{"formula": "single Ga atom on Se-deficient freestanding monolayer 1T-PtSe₂, one Se atom removed from the top surface", "case": "as adsorbed, incident from above, supercell with 47 atoms in the sheet", "xc": "r²SCAN+rVV10", "highest filled level relative to the vacuum (on the atom's side) [eV]": -5.26, "lowest empty level relative to the vacuum (on the atom's side) [eV]": -5.10}
{"formula": "a-InGaZnO (In:Ga:Zn = 5:1:6)", "case": "O atom (neighbours Zn at 2.00 Å (which has 3 O), In at 2.09 Å (5 O), Zn at 2.17 Å (5 O), Zn at 2.19 Å (4 O); 2.9 Å from the defect) at an O vacancy (charge 0; the missing O was bonded to 2 In and 2 Zn; nearest metals In at 1.6 Å, Zn at 1.8 Å, Zn at 2.1 Å, In at 2.3 Å and Ga at 3.7 Å), smeared by 1 eV, energy axis anchored to the peak position measured for ZnO", "xc": "LAK with a full core hole on r²SCAN geometries", "remark": "such values missed their lab check; a learned potential made the glass", "onset of the O K-edge absorption (where the cross-section reaches 0.25 Mb) [eV]": 530.82, "centroid of the O K-edge absorption (over 528 to 548 eV) [eV]": 538.23, "peak energy of the O K-edge absorption (1st of 5 peaks) [eV]": 532.2, "peak energy of the O K-edge absorption (2nd of 5 peaks) [eV]": 536.2, "peak energy of the O K-edge absorption (3rd of 5 peaks) [eV]": 538.9, "peak energy of the O K-edge absorption (4th of 5 peaks) [eV]": 543.6}
{"formula": "Mn single atom + V_S(top) + V_S(bottom), nearest pair, in free-standing 1T-TiS₂ monolayer", "case": "at its landing site", "xc": "r²SCAN+rVV10", "Bader charge of Mn [e]": 1.03, "Hirshfeld moment of Mn [μB]": 4.05, "net spin moment [μB]": 1, "shortest Mn-S distance [Å]": 2.23, "shortest Mn-Ti distance [Å]": 2.78}
{"formula": "β-Si3N4(0001) with 6.0 NH2 and 6.0 NH per nm²", "case": "N atom (in H7HfIN3Si; bonded to H, Si and Hf) of the adsorbed product of the step Hf-N-H* + SiH2I2 → Hf-N-SiH2I* + HI (earlier: HfCl4 binds at N-H and loses Cl as HCl, then NH3 replaces the grafted group's Cl with NH2, releasing HCl (three times)), coverage 0.67 per nm²", "xc": "r²SCAN+rVV10", "remark": "the product may have lower forms", "bond length N-H [Å]": 1.01, "bond length N-Si [Å]": 1.68, "bond length N-Hf [Å]": 2.15, "height above the adsorbate-free surface's top heavy atom [Å]": 1.8}
{"formula": "borophosphosilicate glass with a 3:2:14 molar ratio of boron to phosphorus to silicon (model composition Si₂₈B₆P₄O₇₅)", "case": "one NH3 molecule, at the bottleneck of one simulation cell, in a ring of 8 Si, 3 B, 1 P and 12 O atoms, centered 2.08 Å from the nearest atom of the unperturbed glass, shortest contact H–O 1.91 Å", "xc": "PBE0-D3(BJ) on r²SCAN+rVV10 geometries", "remark": "not checked against measurements; the glass is a bond-switching model; a lower path may be missing", "barrier to permeation (highest point of the easiest path through the glass, relative to the free gas) [eV]": 0.65}
{"formula": "SiCl₂ on Mo(111)", "xc": "rev-vdW-DF2", "remark": "this method missed its lab check on binding energies; some starts fell apart, so it may be short-lived", "harmonic free energy of adsorption at 10 Pa (200 °C) [eV]": -2.13, "harmonic free energy of adsorption at 10 Pa (300 °C) [eV]": -1.88, "harmonic free energy of adsorption at 10 Pa (400 °C) [eV]": -1.63}
{"formula": "α-cristobalite SiO₂(101) surface with 4.9 single silanol groups per nm²", "case": "Mo atom (in C8H18MoN2; bonded to 2 N, and to O of the surface) of the adsorbed product of the step O-Mo(NtBu)2(NMe2)* + H → O-Mo(NtBu)2* + HNMe2 (earlier: Mo(NtBu)2(NMe2)2 binds at O-H and loses NMe2 as HNMe2), θ = 0.61 nm⁻²", "xc": "r²SCAN+rVV10", "remark": "the product may have lower forms", "shortest bond length Mo-N [Å]": 1.73, "longest bond length Mo-N [Å]": 1.78, "bond length Mo-O (to the surface) [Å]": 1.95, "height above the adsorbate-free surface's top heavy atom [Å]": 1.3}
{"formula": "amorphous MoO3 with 4.1 OH per nm² (a model of molybdenum's native oxide)", "case": "reaction Ru(tmm)(CO)3 → Ru(tmm)(CO)2* + CO (Ru(tmm)(CO)3 = tricarbonyl(trimethylenemethane)ruthenium) at a full inhibitor layer of acetic acid (bound by AcOH + OH* → C2H3O2* + H2O; 4.1 per nm²), less one molecule per cell,, 1.46 nm² cell, gas at 10 Pa", "xc": "transition-state theory on optB88-vdW//r²SCAN+rVV10", "remark": "not checked against measurements; a structure isn't fully relaxed; from a constrained structure, not a true saddle; one patch of a glass that a learned potential made; the reference layer relaxed to a lower form; with estimated vibrations", "log10 of the rate constant of the reaction from the adsorbed state in s⁻¹ (250 °C)": -2.5}
{"formula": "initially bare monoclinic HfO₂ (1̄11) surface at a HF coverage of 1.5 nm⁻²", "case": "surface area of 1.31 nm² per cell", "xc": "r²SCAN+rVV10", "number of broken back bonds in the cell": 0.0}
{"formula": "clean 2×1-reconstructed Si(001) surface", "case": "band of the Ge-H stretch of GeH bonded to three Si (one mode per cell) at the reacting site after the step SiH4(g) → SiH3* + H* (at neighbouring atoms of two dimers in one row (bare Ge and bare Ge)), in-plane cell area of 2.4 nm²", "xc": "DFT-PBEsol", "remark": "not checked against measurements; the product may have lower forms; rough, from few k-points", "infrared intensity (per cell, summed over both in-plane directions) [km/mol]": 57}
{"formula": "interstitial Se inside the layer of free-standing monolayer GaSe", "xc": "r²SCAN+rVV10", "remark": "not checked against measurements", "binding energy of the free neutral atom to the sheet (positive if bound) [eV]": 2.02}
{"formula": "fragmentation of adsorbed SiI₃CH₂CHCH₂ into CH₂CHCH₂ and SiI₃ adspecies on Si-terminated NiSi₂(111)", "xc": "harmonic transition-state theory on RPBE//rev-vdW-DF2", "remark": "only an estimate, as no saddle converged; the reactant is unbound in this method, so this means little", "log10 of the forward rate constant in s⁻¹ (200 °C)": 4.5, "log10 of the forward rate constant in s⁻¹ (300 °C)": 6.3, "log10 of the forward rate constant in s⁻¹ (400 °C)": 7.6}
{"formula": "a-InGaZnO (In:Ga:Zn = 4:1:1)", "case": "O atom (bonded to 2 In and 2 Ga; to 1 In and 2 Ga without the defect; 2.67 Å from the defect) at an O vacancy holding two H (charge 0; as two H on metals; the missing O was bonded to 3 In and 1 Ga; nearest metals In at 2.2 Å, In at 2.2 Å, In at 2.2 Å, Ga at 2.3 Å and In at 3.1 Å)", "xc": "HSE06 on r²SCAN geometries", "remark": "such values missed their lab check; a learned potential made the glass", "quadrupole coupling C_Q of ¹⁷O [MHz]": 2.57}
{"formula": "gaseous Fe(CO)2(NO)2", "case": "name: dicarbonyldinitrosyliron", "xc": "binary-encounter-Bethe (BEB) theory on Hartree-Fock orbitals with an ωB97M-V threshold", "remark": "not checked against measurements; its ionization threshold is unsure; Hartree-Fock's electronic state may differ from DFT's; spin-contaminated", "electron-impact ionization rate coefficient (Maxwellian electrons, kT = 2 eV) [m³/s]": 1.9e-16, "electron-impact ionization rate coefficient (Maxwellian electrons, kT = 3 eV) [m³/s]": 1.5e-15, "electron-impact ionization rate coefficient (Maxwellian electrons, kT = 5 eV) [m³/s]": 1e-14, "electron-impact ionization rate coefficient (Maxwellian electrons, kT = 10 eV) [m³/s]": 6.1e-14}
{"formula": "O vacancy near the interface of SiO₂ on a Si₀.₅Ge₀.₅(001) layer strained to the Si lattice", "case": "within a-SiO₂, 3.0 Å beyond interface 2, first shell of 2 Si", "xc": "TASK", "remark": "one site in one model; shallow levels aren't counted", "stable charge across the gap of Si0.5Ge0.5 [e]": 0.00}
{"formula": "monoclinic Ga₂O₃", "case": "Pb(Ga) center, +1 charge state, on the gallium site with 6 oxygen neighbors between 1.94 and 2.07 Å", "xc": "DFT (r2SCAN)", "Bader charge of O (mean over 3 atoms 2.1 Å from the defect's centre) [e]": -1.22, "Bader charge of O (mean over 3 atoms 2.2 Å from the defect's centre) [e]": -1.25, "Bader charge of Ga (mean over 2 atoms 3.1 Å from the defect's centre) [e]": 2.00, "Bader charge of Ga (mean over 2 atoms 3.2 Å from the defect's centre) [e]": 2.00, "Bader charge of O (one atom 3.3 Å from the defect's centre) [e]": -1.30, "Bader charge of Ga (mean over 4 atoms 3.4 Å from the defect's centre) [e]": 1.91}
{"formula": "one Ir atom on free-standing pristine monolayer GaSe", "xc": "r²SCAN+rVV10", "remark": "this method missed its lab check", "binding energy (at its deepest site, against the free atom, positive if bound) [eV]": 5.90, "energy relative to bulk Ir (at its deepest site) [eV]": 1.68}
{"formula": "MoO₂I₂ + HCl → MoO₂ClI + HI (gas-phase protonolysis)", "xc": "ωB97M-V//ωB97X-D3(BJ)", "Eckart tunneling factor at the highest transition state (100 °C)": 1.3, "Eckart tunneling factor at the highest transition state (200 °C)": 1.2, "Eckart tunneling factor at the highest transition state (300 °C)": 1.1, "Eckart tunneling factor at the highest transition state (400 °C)": 1.1}
{"formula": "product complex of the gas-phase protolysis Ni(CH2CHCH2)Cp + HCl → NiCpCl + CH3CHCH2", "case": "in the singlet electronic state", "xc": "ωB97M-V//ωB97X-D3(BJ)", "remark": "not checked against measurements", "enthalpy at 298 K relative to the separated reactants [kJ/mol]": -96.3}
{"formula": "aqueous cleavage of the B-O bond of B(OH)2-OSi(OH)3 (a cluster model of borosilicate glass) by HF2⁻ with NH4⁺", "case": "1 M pre-complexed etchant, +3 explicit H2O, associative route", "xc": "LC-ωPBE-D3(BJ)/SMD//B3LYP-D4", "remark": "this method missed its lab check", "Gibbs energy barrier at 25 °C (largest rise from the reactants or any minimum reached first) [kJ/mol]": 45.4, "log10 of the Eyring rate per bond in s⁻¹ (25 °C, 1 mol/L of preassociated etchant)": 4.8}
{"formula": "pair of neutral Ag atoms in vacuum", "case": "lowest-energy state found, with respect to the isolated atoms", "xc": "scalar-relativistic LDA", "remark": "not checked against measurements", "interaction energy (0.8 Å apart) [eV]": 596.5, "interaction energy (0.9 Å apart) [eV]": 369.5, "interaction energy (1 Å apart) [eV]": 238.0, "interaction energy (1.1 Å apart) [eV]": 154.4, "interaction energy (1.2 Å apart) [eV]": 100.5, "interaction energy (1.3 Å apart) [eV]": 64.96}
{"formula": "the reaction CH2C(CH)O* → CH2C(C)O* + H* on Pt(111)", "xc": "r²SCAN+rVV10//rev-vdW-DF2", "remark": "not checked against measurements", "reaction energy (each species adsorbed separately) [eV]": -0.17}
{"formula": "the reaction CH2CH* → C2H2* + H* on Ni-terminated δ-Ni2Si(100) (axes b < a < c)", "xc": "r²SCAN+rVV10//rev-vdW-DF2", "remark": "the same calculation in rev-vdW-DF2 missed its lab check", "activation barrier from the adsorbed reactant [eV]": 1.00}
{"formula": "cubic RuAl", "sg": "Pm3̄m, no. 221", "case": "ledge along [011] on the (100) surface terminated by the Al layer, unreconstructed, one layer high, from the vicinal (3 -1 1) surface with terraces 6.3 Å wide, second lowest-energy edge termination in PBEsol at midway chemical potentials, whose least coordinated atom is Al with 4 neighbours, with 1 more Al atom per period than the crystal and its terraces would have, for the Al atom with 13 neighbours within 3.09 Å", "xc": "DFT-PBEsol", "outward displacement from the bulk site (normal to the vicinal surface) [Å]": -0.03, "mean change in its bond lengths from the bulk [%]": -0.5}